amorphous In-Ga-Zn-O (In:Ga:Zn = 1:3:2), O atom (bonded to 2 Ga and 1 Zn; 2.78 Å from the defect) at an O vacancy (charge 0; the missing O was bonded to 3 Ga; nearest metals Ga at 1.4 Å, Ga at 1.6 Å, Ga at 3.3 Å, Zn at 3.3 Å and Zn at 3.3 Å) | DFT-r2SCAN (remark: not checked against measurements; a learned potential made the glass; with the core hole its sign may differ) | initial-state contribution to the O 1s binding energy shift from the average over O atoms in the defect-free film: -0.27 eV | initial-state contribution to the O 1s binding energy shift, referenced to the same atom with no defect present: -0.22 eV
InGaZnO$_4$ in a low-density amorphous state at 5.24 g/cm³, O atom (bonded to 2 Ga and 1 Zn; 3.43 Å from the defect) at interstitial H (charge -1; as a hydroxyl; nearest metals Ga at 2.4 Å, Zn at 2.5 Å, Ga at 2.6 Å, Zn at 2.6 Å and Zn at 3.0 Å) | DFT-r2SCAN (remark: not checked against measurements; a learned potential made the glass; metals trap two of the electrons, and in HSE06 such forms are almost never as stable as charge +1; includes a lasting rearrangement of the glass; without the cell's charged background, about 0.2 eV higher per unit of positive charge; with the core hole its sign may differ) | initial-state contribution to the O 1s binding energy shift from the average over O atoms in the defect-free film: -0.58 eV | initial-state contribution to the O 1s binding energy shift, referenced to the same atom with no defect present: 0.03 eV
amorphous InZnO_x (In/Zn = 5/1), O atom (neighbours In at 2.17 Å (which has 6 O), In at 2.19 Å (5 O), In at 2.25 Å (5 O), In at 2.41 Å (6 O); 1.79 Å from the defect) at an O vacancy (charge +2; the missing O was bonded to 4 In; nearest metals In at 2.1 Å, In at 2.2 Å, In at 2.3 Å, In at 2.3 Å and In at 3.4 Å) | DFT-r2SCAN (remark: not checked against measurements; a learned potential made the glass; includes a lasting rearrangement of the glass; without the cell's charged background, about 0.2 eV higher per unit of positive charge; with the core hole its sign may differ) | initial-state contribution to the O 1s binding energy shift from the average over O atoms in the defect-free film: 0.64 eV | initial-state contribution to the O 1s binding energy shift, referenced to the same atom with no defect present: 0.95 eV
amorphous In-Ga-Zn-O (In:Ga:Zn = 4:1:1), O atom (bonded to 3 In and 1 Ga; to 2 In and 1 Ga without the defect; 2.59 Å from the defect) at interstitial H (charge -1; as H on metal; nearest metals In at 1.9 Å, In at 2.0 Å, Ga at 2.8 Å, In at 3.0 Å and In at 3.1 Å) | DFT-r2SCAN (remark: not checked against measurements; a learned potential made the glass; usually not the lowest form at this charge; without the cell's charged background, about 0.2 eV higher per unit of positive charge; with the core hole its sign may differ) | initial-state contribution to the O 1s binding energy shift from the average over O atoms in the defect-free film: -0.04 eV | initial-state contribution to the O 1s binding energy shift, referenced to the same atom with no defect present: -0.18 eV
amorphous In-Ga-Zn-O (In:Ga:Zn = 4:2:3), O atom (bonded to 3 In; 3.91 Å from the defect) at an O vacancy holding two H (charge +2; as one H on metal and a hydroxyl; the missing O was bonded to 3 In; nearest metals In at 2.0 Å, In at 2.2 Å, In at 2.2 Å, Ga at 3.0 Å and Zn at 3.1 Å) | DFT-r2SCAN (remark: not checked against measurements; a learned potential made the glass; without the cell's charged background, about 0.2 eV higher per unit of positive charge; with the core hole its sign may differ) | initial-state contribution to the O 1s binding energy shift from the average over O atoms in the defect-free film: -0.18 eV | initial-state contribution to the O 1s binding energy shift, referenced to the same atom with no defect present: 0.07 eV
amorphous In-Ga-Zn-O (In:Ga:Zn = 2:1:1), O atom (bonded to 1 In and 2 Ga; 2.80 Å from the defect) at an O vacancy holding one H (charge -1; as H on metal; the missing O was bonded to 1 Ga and 2 Zn; nearest metals Zn at 1.6 Å, Ga at 1.6 Å, Zn at 2.2 Å, Zn at 2.6 Å and In at 3.3 Å) | DFT-r2SCAN (remark: not checked against measurements; a learned potential made the glass; the structure isn't a minimum in HSE06; it may ionize in a larger cell; metals trap two of the electrons, and in HSE06 such forms are almost never as stable as charge +1; without the cell's charged background, about 0.2 eV higher per unit of positive charge; with the core hole its sign may differ) | initial-state contribution to the O 1s binding energy shift from the average over O atoms in the defect-free film: 0.24 eV | initial-state contribution to the O 1s binding energy shift, referenced to the same atom with no defect present: 0.01 eV
amorphous In-Ga-Zn-O (In:Ga:Zn = 1:4:1), O atom (bonded to 1 In and 2 Ga; 2.63 Å from the defect) at interstitial H (charge -1; as a hydroxyl; nearest metals Ga at 2.4 Å, Ga at 2.5 Å, Ga at 2.9 Å, In at 3.1 Å and Ga at 3.3 Å) | DFT-r2SCAN (remark: not checked against measurements; a learned potential made the glass; metals trap two of the electrons, and in HSE06 such forms are almost never as stable as charge +1; without the cell's charged background, about 0.2 eV higher per unit of positive charge; with the core hole its sign may differ) | initial-state contribution to the O 1s binding energy shift from the average over O atoms in the defect-free film: -0.32 eV | initial-state contribution to the O 1s binding energy shift, referenced to the same atom with no defect present: -0.32 eV
amorphous In-Ga-Zn-O (In:Ga:Zn = 3:1:2), O atom (bonded to 2 In and 1 Ga; 3.01 Å from the defect) at an O vacancy (charge +2; the missing O was bonded to 3 In; nearest metals In at 2.1 Å, In at 2.2 Å, In at 2.6 Å, In at 2.7 Å and Zn at 3.6 Å) | DFT-r2SCAN (remark: not checked against measurements; a learned potential made the glass; without the cell's charged background, about 0.2 eV higher per unit of positive charge; with the core hole its sign may differ) | initial-state contribution to the O 1s binding energy shift from the average over O atoms in the defect-free film: -0.07 eV | initial-state contribution to the O 1s binding energy shift, referenced to the same atom with no defect present: 0.05 eV
amorphous In2O3, O atom (bonded to 4 In; 3.49 Å from the defect) at an O vacancy (charge +2; the missing O was bonded to 3 In; nearest metals In at 2.2 Å, In at 2.4 Å, In at 2.6 Å, In at 3.2 Å and In at 3.6 Å) | DFT-r2SCAN (remark: not checked against measurements; a learned potential made the glass; without the cell's charged background, about 0.2 eV higher per unit of positive charge; with the core hole its sign may differ) | initial-state contribution to the O 1s binding energy shift from the average over O atoms in the defect-free film: 0.12 eV | initial-state contribution to the O 1s binding energy shift, referenced to the same atom with no defect present: 0.07 eV
amorphous In-Ga-Zn oxide (In:Ga:Zn = 3:2:1), O atom (bonded to 2 In, 1 Ga and 1 Zn; 2.77 Å from the defect) at an O vacancy (charge 0; the missing O was bonded to 2 In and 1 Zn; nearest metals In at 1.6 Å, In at 2.3 Å, Ga at 2.8 Å, Zn at 2.9 Å and Ga at 3.4 Å) | DFT-r2SCAN (remark: not checked against measurements; a learned potential made the glass; with the core hole its sign may differ) | initial-state contribution to the O 1s binding energy shift from the average over O atoms in the defect-free film: 0.82 eV | initial-state contribution to the O 1s binding energy shift, referenced to the same atom with no defect present: -0.15 eV
amorphous In-Ga-Zn-O (In:Ga:Zn = 5:1:3), O atom (bonded to 2 In and 1 Zn; to 3 In and 1 Zn without the defect; 2.29 Å from the defect) at an O vacancy (charge +2; the missing O was bonded to 2 In and 1 Zn; nearest metals Zn at 2.0 Å, In at 2.4 Å, In at 2.5 Å, In at 3.4 Å and In at 3.5 Å) | DFT-r2SCAN (remark: not checked against measurements; a learned potential made the glass; without the cell's charged background, about 0.2 eV higher per unit of positive charge; with the core hole its sign may differ) | initial-state contribution to the O 1s binding energy shift from the average over O atoms in the defect-free film: 0.17 eV | initial-state contribution to the O 1s binding energy shift, referenced to the same atom with no defect present: 0.36 eV
amorphous InZnO_x (In/Zn = 2/1), O atom (bonded to 2 In and 2 Zn; to 3 In and 1 Zn without the defect; 3.01 Å from the defect) at an O vacancy holding one H (charge -1; as H on metal; the missing O was bonded to 3 In and 1 Zn; nearest metals In at 1.8 Å, In at 2.0 Å, Zn at 2.1 Å, In at 3.2 Å and In at 3.4 Å) | DFT-r2SCAN (remark: not checked against measurements; a learned potential made the glass; it may ionize in a larger cell; metals trap two of the electrons, and in HSE06 such forms are almost never as stable as charge +1; includes a lasting rearrangement of the glass; without the cell's charged background, about 0.2 eV higher per unit of positive charge; with the core hole its sign may differ) | initial-state contribution to the O 1s binding energy shift from the average over O atoms in the defect-free film: -0.08 eV | initial-state contribution to the O 1s binding energy shift, referenced to the same atom with no defect present: 0.01 eV